ordered Ta0.5Nb0.5Al3 (C2, No. 5) by MACE-MPA-0 (machine-learned potential) → polycrystalline shear modulus in the Voigt-Reuss-Hill approximation 116.6 GPa, VRH Young's modulus 281.7 GPa, highest Γ-point phonon frequency of the simulation cell 379.3 1/cm, energy relative to the C2/m ordering with 50% unlike pairs -1.013 meV atom⁻¹
ordered In0.4Ga0.6N (R3m, No. 160) by PET-MAD-S 1.6 (machine-learned potential) → polycrystalline shear modulus in the Voigt-Reuss-Hill approximation 77.59 GPa, VRH Young's modulus 200.9 GPa, elastic stiffness c11 285.0 GPa, elastic stiffness c12 103.9 GPa, elastic stiffness c13 85.44 GPa, elastic stiffness c33 351.1 GPa
ordered GaP0.625As0.375 (Pm, No. 6) by SevenNet-0+D3(BJ) (machine-learned potential) → polycrystalline shear modulus in the Voigt-Reuss-Hill approximation 29.60 GPa, VRH Young's modulus 78.44 GPa
2H-CuAlO2 (P63/mmc) by r2SCAN → polycrystalline shear modulus in the Voigt-Reuss-Hill approximation 88.43 GPa, VRH Young's modulus 229.4 GPa, elastic stiffness c11 319.0 GPa, elastic stiffness c12 81.43 GPa, elastic stiffness c13 90.83 GPa
Ba2ZrPbO6 (P4/mmm, No. 123) by MACE-MPA-0 (machine-learned potential) → polycrystalline shear modulus in the Voigt-Reuss-Hill approximation 64.82 GPa, VRH Young's modulus 164.6 GPa, elastic stiffness c11 223.3 GPa, elastic stiffness c12 66.90 GPa, elastic stiffness c13 67.65 GPa, elastic stiffness c33 220.8 GPa
TaNb5N6 (P3m1) by MACE-MPA-0 (machine-learned potential) → polycrystalline shear modulus in the Voigt-Reuss-Hill approximation 42.67 GPa, VRH Young's modulus 120.3 GPa, elastic stiffness c11 272.2 GPa, elastic stiffness c12 198.6 GPa, elastic stiffness c13 185.3 GPa, elastic stiffness c33 319.1 GPa
FePtPdNi (Pmmm, No. 47) by SevenNet-l3i5 (machine-learned potential) → polycrystalline shear modulus in the Voigt-Reuss-Hill approximation 60.15 GPa, VRH Young's modulus 161.6 GPa
cubic perovskite MgSnO3 by PBE → polycrystalline shear modulus in the Voigt-Reuss-Hill approximation 69.41 GPa, VRH Young's modulus 180.9 GPa, elastic stiffness c11 295.5 GPa, elastic stiffness c12 81.90 GPa, elastic stiffness c44 51.66 GPa
YSc2AlN4 (Cm) by PET-MAD-S 1.6 (machine-learned potential) → polycrystalline shear modulus in the Voigt-Reuss-Hill approximation 111.7 GPa, VRH Young's modulus 275.7 GPa
Zr2CuSe4 (Fd-3m, No. 227) by PET-OMAD-S (machine-learned potential) → polycrystalline shear modulus in the Voigt-Reuss-Hill approximation 17.71 GPa, VRH Young's modulus 49.56 GPa, elastic stiffness c11 108.6 GPa, elastic stiffness c12 68.27 GPa, elastic stiffness c44 16.24 GPa
In5P2As3 (Imm2) by GFN1-xTB (tight binding) → polycrystalline shear modulus in the Voigt-Reuss-Hill approximation 18.39 GPa, VRH Young's modulus 49.91 GPa, Hill-averaged Poisson ratio 0.357, hardness (Vickers, empirical estimate) 2.777 GPa, longitudinal wave speed c_L in a polycrystal 3.983 km/s, isotropic aggregate V_S 1.878 km/s
SnPb2Se2Te (Immm, No. 71) by MACE-MPA-0 (machine-learned potential) → polycrystalline shear modulus in the Voigt-Reuss-Hill approximation 19.02 GPa, VRH Young's modulus 49.42 GPa, Hill-averaged Poisson ratio 0.299, longitudinal wave speed c_L in a polycrystal 3.017 km/s, isotropic aggregate V_S 1.615 km/s, θ_D^el 170.8 K
HfZr2N3 (P-3m1, No. 164) by MACE-MPA-0 (machine-learned potential) → polycrystalline shear modulus in the Voigt-Reuss-Hill approximation 129.2 GPa, VRH Young's modulus 332.3 GPa, elastic stiffness c11 422.2 GPa, elastic stiffness c12 163.3 GPa, elastic stiffness c13 189.4 GPa, elastic stiffness c33 396.4 GPa
half-Heusler HfCoBi by PET-OMat-S (machine-learned potential) → polycrystalline shear modulus in the Voigt-Reuss-Hill approximation 68.57 GPa, VRH Young's modulus 172.6 GPa, elastic stiffness c11 240.5 GPa, elastic stiffness c12 58.34 GPa, elastic stiffness c44 56.63 GPa, Hill-averaged Poisson ratio 0.258
VNb2TaC4 (R3m, No. 160) by MACE-MPA-0 (machine-learned potential) → polycrystalline shear modulus in the Voigt-Reuss-Hill approximation 186.6 GPa, VRH Young's modulus 468.7 GPa, elastic stiffness c11 564.2 GPa, elastic stiffness c12 185.1 GPa, elastic stiffness c13 219.5 GPa, elastic stiffness c33 508.3 GPa
Ba3Ru2SnO9 (Cmmm, No. 65) by SevenNet-l3i5 (machine-learned potential) → polycrystalline shear modulus in the Voigt-Reuss-Hill approximation 74.34 GPa, VRH Young's modulus 192.1 GPa, Hill-averaged Poisson ratio 0.292, longitudinal wave speed c_L in a polycrystal 6.021 km/s, isotropic aggregate V_S 3.262 km/s, θ_D^el 450.8 K
CaC2-type BaO2 by r²SCAN+rVV10 → polycrystalline shear modulus in the Voigt-Reuss-Hill approximation 41.60 GPa, VRH Young's modulus 106.7 GPa, elastic stiffness c11 142.8 GPa, elastic stiffness c12 76.64 GPa, elastic stiffness c13 35.12 GPa
PtCu5 (C2/m, No. 12) by SevenNet-0 (machine-learned potential) → polycrystalline shear modulus in the Voigt-Reuss-Hill approximation 44.91 GPa, VRH Young's modulus 122.6 GPa
SrEu3O4 (Pm-3m, No. 221) by MACE-MPA-0 (machine-learned potential) → polycrystalline shear modulus in the Voigt-Reuss-Hill approximation 59.64 GPa, VRH Young's modulus 146.0 GPa, elastic stiffness c11 170.2 GPa, elastic stiffness c12 46.92 GPa, elastic stiffness c44 58.36 GPa, Hill-averaged Poisson ratio 0.224
Hg2ZnTe3 (P3m1, No. 156) by MACE-MPA-0 (machine-learned potential) → polycrystalline shear modulus in the Voigt-Reuss-Hill approximation 15.48 GPa, VRH Young's modulus 40.80 GPa, elastic stiffness c11 61.07 GPa, elastic stiffness c12 26.79 GPa, elastic stiffness c13 22.17 GPa, elastic stiffness c33 72.21 GPa
Ba2RuTaO6 (P4/mmm, No. 123) by SevenNet-l3i5 (machine-learned potential) → polycrystalline shear modulus in the Voigt-Reuss-Hill approximation 75.40 GPa, VRH Young's modulus 195.7 GPa, elastic stiffness c11 292.0 GPa, elastic stiffness c12 114.7 GPa, elastic stiffness c13 107.0 GPa, elastic stiffness c33 222.8 GPa
ordered Mg0.75Zn0.25O (Pm-3m, No. 221) by PBE → polycrystalline shear modulus in the Voigt-Reuss-Hill approximation 103.4 GPa, VRH Young's modulus 254.1 GPa, energy relative to the Cmmm phase -0.89 meV atom⁻¹
Ti4CP (I-4m2, No. 119) by SevenNet-l3i5 (machine-learned potential) → polycrystalline shear modulus in the Voigt-Reuss-Hill approximation 43.16 GPa, VRH Young's modulus 112.4 GPa, elastic stiffness c11 270.9 GPa, elastic stiffness c12 39.15 GPa, elastic stiffness c13 37.74 GPa, elastic stiffness c33 128.6 GPa
ordered Ga0.5Al0.5P (R3m, No. 160), cell parameters taken from GaAlAs2 by PBE → polycrystalline shear modulus in the Voigt-Reuss-Hill approximation 42.92 GPa, VRH Young's modulus 96.83 GPa, elastic stiffness c11 105.5 GPa, elastic stiffness c12 15.27 GPa, elastic stiffness c13 9.50 GPa
ordered Sn0.5Si0.5O2 (F-43m, No. 216) by PBEsol → polycrystalline shear modulus in the Voigt-Reuss-Hill approximation 22.70 GPa, VRH Young's modulus 63.68 GPa, elastic stiffness c11 124.3 GPa, elastic stiffness c12 101.9 GPa, elastic stiffness c44 36.28 GPa
Cu2AlGaO4 (P-31m) by MACE-MPA-0 (machine-learned potential) → polycrystalline shear modulus in the Voigt-Reuss-Hill approximation 62.28 GPa, VRH Young's modulus 163.8 GPa, highest Γ-point phonon frequency of the simulation cell 707.4 1/cm, configurational energy (P-3m1 ordering taken as zero) 0.449 meV atom⁻¹
Ta3Nb4N7 (I4mm, No. 107) by PET-OMat-S (machine-learned potential) → polycrystalline shear modulus in the Voigt-Reuss-Hill approximation 107.2 GPa, VRH Young's modulus 287.0 GPa, energy relative to the I4/mmm ordering with 57% unlike pairs 4.053 meV atom⁻¹
Tl4C3 (R-3m, No. 166) by PET-OMat-S (machine-learned potential) → polycrystalline shear modulus in the Voigt-Reuss-Hill approximation 28.13 GPa, VRH Young's modulus 73.42 GPa, elastic stiffness c11 123.5 GPa, elastic stiffness c12 55.80 GPa, elastic stiffness c13 32.91 GPa, elastic stiffness c33 88.93 GPa
ordered Sn0.5Ge0.5O2 (Cmmm, No. 65) by PBE → polycrystalline shear modulus in the Voigt-Reuss-Hill approximation 93.09 GPa, VRH Young's modulus 236.9 GPa
antiperovskite Sc3BIn by PET-OMat-S (machine-learned potential) → polycrystalline shear modulus in the Voigt-Reuss-Hill approximation 47.20 GPa, VRH Young's modulus 117.3 GPa, elastic stiffness c11 149.2 GPa, elastic stiffness c12 39.26 GPa, elastic stiffness c44 42.64 GPa, Hill-averaged Poisson ratio 0.242
ordered CdS0.8Te0.2 (I4/m, No. 87) by SevenNet-l3i5 (machine-learned potential) → polycrystalline shear modulus in the Voigt-Reuss-Hill approximation 26.28 GPa, VRH Young's modulus 69.01 GPa, elastic stiffness c11 97.40 GPa, elastic stiffness c12 44.36 GPa, elastic stiffness c13 42.93 GPa, elastic stiffness c33 98.78 GPa
W5Ta (Cmmm, No. 65) by EAM (force field) → polycrystalline shear modulus in the Voigt-Reuss-Hill approximation 137.5 GPa, VRH Young's modulus 355.8 GPa, Hill-averaged Poisson ratio 0.293, longitudinal wave speed c_L in a polycrystal 4.995 km/s, isotropic aggregate V_S 2.700 km/s, θ_D^el 355.0 K